Calculated properties

| crystal | space group | case | method | remark | result |
|---|---|---|---|---|---|
| pristine W(100) | - | one impact of a neutral 25 eV He atom, normal incidence, impact line 1.63 Å from a top W atom and 1.06 Å from another W atom 1.5 Å below the top, slab at 0 K, at peak force on the projectile | r2SCAN molecular dynamics | the slab is thin for this impact; one trajectory, not a mean | depth of the projectile (below the host's highest atom, negative above it) 3.79 Å |
| In-Ga-Zn oxide (amorphous, 1:4:1 metal atomic ratio) | - | O atom (bonded to 1 In and 2 Ga; 2.82 Å from the defect) at an O vacancy holding one H (charge -1; as H on metal; the missing O was bonded to 3 Ga; nearest metals Ga at 1.5 Å, Ga at 2.1 Å, Ga at 2.4 Å, Ga at 3.7 Å and Ga at 3.8 Å) | r2SCAN | not checked against measurements; a learned potential made the glass; metals trap two of the electrons, and in HSE06 such forms are almost never as stable as charge +1; without the cell's charged background, about 0.2 eV higher per unit of positive charge; with the core hole its sign may differ | initial-state O 1s binding-energy shift (relative to its element's mean in the defect-free film) -0.62 eV; initial-state O 1s binding-energy shift (relative to the same atom without the defect) -0.32 eV |
| wurtzite ZnO | - | Cu at the Zn position (Cu_Zn), total spin moment of 2 μB in the +1 charge state and 1 μB in the 0 charge state | HISS | from an extrapolated curve; such barriers missed their lab check, and real ones can be far lower | classical capture barrier from the configuration-coordinate curves (electron capture at charge +1) 1.52 eV; Marcus capture barrier (electron capture at charge +1) 1.72 eV; Marcus capture barrier (hole capture at charge 0) 0.10 eV |
| substitutional Al on the Si site near the interface of nitrided SiO2 on 4H-SiC(11-20) | - | 2.1 Å into the 4H-SiC from interface 1 | r2SCAN | one site in one model; shallow levels aren't counted | stable charge with the Fermi level at the VBM of 4H-SiC 0.00 e; stable charge with the Fermi level at the CBM of 4H-SiC -1 e |
| wurtzite GaN | - | Pd at the Ga position (Pd_Ga), charge +1, spin 1, about C3v symmetry, nucleus: N with 3 Ga at 1.94 to 1.98 Å and 1 Pd at 2.06 Å, 2.06 Å from the atom with the most spin, mean of 3 alike | HSE06 | - | net p spin on the atom (in its PAW sphere) 0.228 electrons |
| clean GaAs(110) | - | Al atom (in C2H6Al; bonded to 2 C, and to 2 As of the surface) of the adsorbed product of the step AlMe3 → AlMe2* + Me*, θ = 0.74 nm⁻² | HSE06 ΔSCF on r2SCAN+rVV10 geometries | its lab check passed, but had no case like this; its calibration, in a metal, may not carry over; the product may have lower forms | core-level Al 2p3/2 binding energy (from the vacuum level of the adsorbate-free surface, calibrated to one measured line) 77.96 eV |
| H-elimination step cyclo[CCCH2CH2CCH(O)CH2CH2]* → cyclo[CCCH2CH2CH(O)CCH2CH]* + H* on an Ir(100) slab | - | - | RPBE//rev-vdW-DF2 | not checked against measurements | reaction energy (each species adsorbed separately) -0.12 eV |
| zinc-blende CdTe | F-43m | interstitial Pd | DD-RSH-CAM | a lower state may be missing; spin-orbit coupling matters here, and is left out; less sure for a partly filled d or f shell; this method missed its lab check | transition level above valence band (+1/0) 0.42 eV; transition level below conduction band (+1/0) 1.54 eV |
| cubic CoSi2 | Fm-3m | gallium impurity atoms dissolved, chemical potentials bounded by the elemental phases or spontaneous vacancy formation, competing compounds not considered | optB86b-vdW on r2SCAN geometries | the same calculation in r2SCAN missed its lab check; this route is in doubt | equilibrium activation energy of diffusion by Si vacancies, from its most stable site (Co-rich) 3.01 eV; equilibrium activation energy of diffusion by Si vacancies, from its most stable site (Si-rich) 3.68 eV |
| 4H-polytype SiC(0001) with every topmost Si atom bearing one OH | - | ordered monolayer of the silanetriol C7H10O3Si (O-H* + R-Si(OH)3 → O-Si(OH)2R* + H2O, R = benzyl), coverage 4.07 molecules nm⁻², 2 per surface cell | rev-vdW-DF2 | not checked against measurements; on the hexagonally stacked one of this polytype's two terraces; the silanes aren't cross-linked | reaction energy per molecule (from the uncoated surface and the gas, negative if favourable) -0.66 eV; reaction energy per area (from the uncoated surface and the gas, negative if favourable) -2.7 eV/nm² |
| H-terminated Si0.5Ge0.5(100)-(2×1) with one H per dimer atom | - | etch step (*Ge)(*Si)(*SiH)Ge(OH) + H2O(g) → (*Ge)(*SiH)Ge(OH)2 + *SiH (H2O breaking the Ge-Si back bond), at the reacting Ge, whose initial neighbours O, Si, Si and Ge sit at 1.81, 2.40, 2.48 and 2.45 Å, with cleavage of the 2.40 Å bond, lateral cell area 1.22 nm² | HSE06-D3(BJ)//r2SCAN+rVV10 | its k-points omit Γ, so the gap may be too wide; one random arrangement of the alloy | calculated gap of the thin slab with its surface states (before the step) 2.04 eV; highest occupied level of the slab (before the step, relative to vacuum) -5.27 eV; lowest unoccupied level of the slab (before the step, relative to vacuum) -3.23 eV; calculated gap of the thin slab with its surface states (at the transition state) 1.85 eV; calculated gap of the thin slab with its surface states (with the products adsorbed) 2.16 eV |
| tetragonal TaAs | I41md | freestanding 1.17-nm-thick (001)-oriented thin film, 8 atomic planes, different top and bottom terminations (top: Ta), ordered array of 8.4 N adatoms per nm² on the upper surface | RPBE on rescaled r2SCAN geometries | not checked against measurements | adsorption energy per N atom (against ½ N2, negative if bound, without zero-point energy) -1.10 eV |